CaSn2F6 (P-1) by PET-MAD corrected by r²SCAN+rVV10, by classical dynamics (remark: an upper limit) -> base-10 logarithm of the fluorine tracer diffusion coefficient (or its upper limit) in the pristine crystal at 800 K from molecular dynamics using a DFT-corrected interatomic potential -8.12 cm²/s, base-10 logarithm of the partial ionic conductivity of fluorine at 800 K with no defects introduced (value or upper bound) -3.02 log₁₀ of S/cm
colquiriite-type LiCaGaF6 by PET-MAD corrected by r²SCAN, by classical dynamics (remark: an upper limit) -> base-10 logarithm of the fluorine tracer diffusion coefficient (or its upper limit) in the pristine crystal at 800 K from molecular dynamics using a DFT-corrected interatomic potential -8.55 cm²/s, base-10 logarithm of the partial ionic conductivity of fluorine at 800 K with no defects introduced (value or upper bound) -3.46 log₁₀ of S/cm
triclinic Pb8Zn3F22 (P-1), element: F, temperature: 800, vacancies: 0 by PET-MAD corrected by r²SCAN, by classical dynamics -> base-10 logarithm of the fluorine tracer diffusion coefficient (or its upper limit) in the pristine crystal at 800 K from molecular dynamics using a DFT-corrected interatomic potential -5.71 cm²/s, base-10 logarithm of the partial ionic conductivity of fluorine at 800 K with no defects introduced (value or upper bound) -0.42 log₁₀ of S/cm
monoclinic Tl2Ba2Pb3F12 (C2/m), element: F, temperature: 800, vacancies: 0 by PET-MAD corrected by r²SCAN, by classical dynamics -> base-10 logarithm of the fluorine tracer diffusion coefficient (or its upper limit) in the pristine crystal at 800 K from molecular dynamics using a DFT-corrected interatomic potential -4.78 cm²/s, base-10 logarithm of the partial ionic conductivity of fluorine at 800 K with no defects introduced (value or upper bound) 0.18 log₁₀ of S/cm, activation energy of fluorine self-diffusion in the defect-free crystal from molecular dynamics with a DFT-corrected interatomic potential 0.28 eV